{"compound": "Mo2V4SrBaO16", "space_group": "#12", "method": "hybrid DFT (HSE06)", "calculated band gap [eV]": 0.53}
{"compound": "Ni5Co", "space_group": "#187", "system": "(11-20) facet, slab thickness = 6.1 Å", "method": "DFT (r2SCAN)", "workfunction [eV]": 4.38}
{"compound": "PdIrCoY4", "space_group": "#10", "method": "hybrid DFT (HSE06)", "formation energy per atom [eV per atom]": -0.56}
{"compound": "In2AlPSb2", "space_group": "I-4m2", "system": "(100) surface, 6.6 Å film", "method": "hybrid DFT (HSE06)", "mean nearest-neighbour distance [Å]": 2.626, "vertical distance between the film's topmost and bottommost nuclei [Å]": 5.096, "minimum nearest-neighbour distance [Å]": 2.549}
{"compound": "coulsonite (V2FeO4)", "system": "Mn_V, 1/8 substitution", "method": "BEEF-vdW", "average DOS within approximately ±0.4 eV of the Fermi level [states/eV per atom]": 0.670, "spin polarization P close to the Fermi level [%]": 95.63, "cell spin magnetic moment [Bohr magnetons]": 2, "largest on-site spin moment [Bohr magnetons]": 4.041}
{"compound": "MnFr2Cl4", "space_group": "#139", "system": "neutral v_Mn, 28-atom supercell", "method": "OFR2", "cell spin magnetic moment [Bohr magnetons]": 3.001, "largest on-site spin moment [Bohr magnetons]": 4.420}
{"compound": "RuV11", "space_group": "#12", "system": "W_V (site 1 of 5), 1/22 substitution", "method": "OFR2", "remark": "doubtful: it includes the strain energy of another functional's geometry", "substitution energy E_sub [eV]": -0.07}
{"compound": "InAgAuPd", "space_group": "#119", "system": "Ni_Pd, 1/8 substitution", "method": "hybrid DFT (HSE06)", "substitution energy E_sub [eV]": 1.24}